First-principles data

With HSE06+D3(BJ), we obtain for a two-dimensional crystal of Sb₂Te₅ in C2/m (layer count 2) a conduction band minimum below the vacuum level of 4.31 eV.

Calculations on Al_Si in TiSi₂C₃ in Imm2 (1 out of 10) with PET-OMat-S (machine-learned potential) yield a substitutional energy of 1.18 eV.